Zn₅Ag₂Ni (I4/mmm), neutral vacancy on the Zn sublattice (12-fold site), 32-site supercell by r²SCAN -> avg. 1NN radial relaxation around the defect (+ outward, − inward) -0.099 Å, largest atomic shift in the host crystal 0.263 Å
Al₄Cu₄Mo₃ (Cm), neutral vacancy on the Al sublattice (site 1 of 4), 33-site supercell by r²SCAN -> avg. 1NN radial relaxation around the defect (+ outward, − inward) -0.018 Å, largest atomic shift in the host crystal 0.237 Å